Simulation summary

## diffusion of the Si self-interstitial along the coincidence interface of tetragonal WSi2(110) with Ti-terminated TiN(111), matched at 4:9 surface cells, rotated by 0.2°, TiN strained by 1.2% and 0.4%
RPBE results
remark: the same calculation in r2SCAN missed its lab check; an idealized interface
segregation energy from the same defect in bulk WSi2 (negative if bound): -2.48 eV